Computed values

r2SCAN+rVV10 run on isolated Zn adatom on Al(111) (remark: this method missed its lab check on metal adatoms) finished: adsorption energy from the free atom (negative if bound) = -0.955 eV